First-principles data

## tetragonal Ti3Ni in P4/mmm, No. 123
PBEsol+DMFT results
largest lasting magnetic moment of any d shell in the paramagnetic regime: 0.166 μ_B
maximum equal-time d-shell moment: 1.671 μ_B
quasiparticle mass renormalization: 1.226

## InGa2NAs2 in Imm2, +3.38% shear strain between [100] and [001]
PET-OMAD-S (machine-learned potential) results
strain energy per atom: 3.240 meV per atom
shear stress: 1.576 GPa

## hexagonal NbNiGe in P63mc, No. 186, in the unit cell of ZrNiGe
PBEsol results
ρλ along the c-axis: 9.409 10⁻¹⁶ Ω m²

## delafossite CuAlO2 in R-3m, No. 166, (11-20) plane strained biaxially by -2%
PET-MAD-S 1.6 (machine-learned potential) results
strain energy per atom: 12.48 meV per atom
half-trace of the in-plane stress tensor (compression negative): -10.49 GPa

## rhombohedral ordered InAs0.8Sb0.2 in R3m, No. 160
PBEsol results
ΔEf: -0.15 eV per atom

## LaCo2Ga in R-3m
HSE06 results
vt (polycrystal): 2.224 km s⁻¹
Debye temperature ΘD from the average sound velocity: 270.0 K

## rhombohedral In4Al3P2Sb5 in R3m, No. 160
MACE-MPA-0 (machine-learned potential) results
lowest ω_opt(Γ) (< 0 if imaginary): 22.30 cm⁻¹

## Cs2K2OBr2 in I4/mmm
MS-B86bl results
remark: doubtful
hole eff. mass (directional harmonic avg.): 2.238 m0

## RbK4CuO2Te in P4/mmm
r²SCAN results
computed minimum vertical band gap: 1.425 eV

## RbY2TlTe4 in P-6m2
PBEsol results
elastic modulus C13: 21.98 GPa
elastic modulus C33: 57.94 GPa
elastic modulus C44: 21.82 GPa
ν (Hill average): 0.261
longitudinal wave velocity of the polycrystalline aggregate: 3.118 km s⁻¹
vt (polycrystal): 1.774 km s⁻¹

## A15 V3Sn in Pm-3n, No. 223, under uniaxial strain of -0.5% in the [110] direction
r²SCAN results
DOS near EF (about ±0.2 eV): 1.422 states/eV per atom
strain energy per atom: 0.112 meV per atom
uniaxial normal stress (compression negative): -0.280 GPa

## trigonal InGa5P5Sb in P3m1, No. 156, (0001) plane strained biaxially by +2.4%
optB88-vdW results
volume per atom: 24.5 Å³ per atom

## BaZn in Pm-3m
BLYP results
DOS near EF (about ±0.2 eV): 0.707 states/eV per atom
Fermi velocity averaged over the Fermi surface: 6.559 10⁵ m/s

## KSbF6 in R-3
r²SCAN results
remark: doubtful: two programs disagree under PBEsol
volume per atom: 14.9 Å³ per atom

## trigonal ordered Hf0.5Ti0.5SeTe in P3m1, No. 156, (0001) plane strained biaxially by -1%
PBEsol+DMFT results
largest lasting magnetic moment of any d shell in the paramagnetic regime: 0.107 μ_B
maximum equal-time d-shell moment: 1.506 μ_B
quasiparticle mass renormalization: 1.109

## cubic Mn2OsSn in F-43m, No. 216
PBEsol results
remark: doubtful
elastic modulus C12: 164.1 GPa
elastic modulus C44: 130.2 GPa
maximum spin magnetic moment on a single atom: 3.041 μ_B
ν (Hill average): 0.301
longitudinal wave velocity of the polycrystalline aggregate: 5.123 km s⁻¹
vt (polycrystal): 2.735 km s⁻¹

## tetragonal Mg2Sc2Cu3Zn in P-4m2, No. 115
PET-OMat-S (machine-learned potential) results
ΔEf: -0.23 eV per atom

## ScNi in R-3m
PBEsol results
a-axis lattice constant: 4.418 Å
lattice constant c: 5.409 Å
density: 5.648 g/cm3
mean NN distance: 2.704 Å
mean interatomic distance between nickel and its 8 nearest neighbouring atoms: 2.705 Å

## tetragonal Cs2ZrBr5I in I4mm, No. 107
HSE06 results
a-axis lattice constant: 8.007 Å
lattice constant c: 11.31 Å
density: 4.046 g/cm3
mean NN distance: 2.959 Å

## cubic Ir2Si in Fm-3m, No. 225
PBEsol results
remark: without LO-TO splitting
highest optical phonon frequency at Γ: 390 cm⁻¹

## cubic Sn6SiO8 in F-43m, No. 216, at 5 GPa
MS0 results
computed electronic band gap: 0.78 eV

## rhombohedral Na2MnSnCl6 in R3, No. 146
HSE06 results
volume per atom: 25.9 Å³ per atom

## tetragonal Co5Al4Si in P4/mmm, No. 123
PBEsol results
computed electronic band gap: 0.00 eV

## SbP3 in P1
rVV10 results
remark: doubtful
lattice parameter b: 4.429 Å
lattice constant c: 5.815 Å

## orthorhombic Ti2TaGe2Si4 in C222, No. 21
rVV10 results
ΔEf: -0.31 eV per atom

## BaSr3CaTe5 in Cm
r²SCAN results
bulk modulus K: 35 GPa

## trigonal Ge2Sn4Se5Te in P3m1, No. 156, (11-20) plane strained biaxially by -0.5%
PBEsol results
remark: without LO-TO splitting
highest optical phonon frequency at Γ: 170 cm⁻¹

## trigonal ordered In0.5Ga1.5Sb in P-3m1, No. 164
PBEsol results
ΔEf: 0.03 eV per atom

## monoclinic CaCdF2Cl2 in P2/m, No. 10
r²SCAN+D3(BJ) results
average electron effective mass: 0.51 m0

## rhombohedral SrNiCuGa in R3m, No. 160
PBEsol results
remark: without LO-TO splitting
highest optical phonon frequency at Γ: 247 cm⁻¹

## Al2B3As3Sb2 in Imm2, at 4 GPa
LDA results
DOS near EF (about ±0.2 eV): 0.188 states/eV per atom

## Hf2ZrVN4 in P4mm
PET-OMat-S (machine-learned potential) results
remark: not the ground state
elastic modulus C44: 92.14 GPa
ν (Hill average): 0.273
longitudinal wave velocity of the polycrystalline aggregate: 6.362 km s⁻¹
vt (polycrystal): 3.557 km s⁻¹
Debye temperature ΘD from the average sound velocity: 525.7 K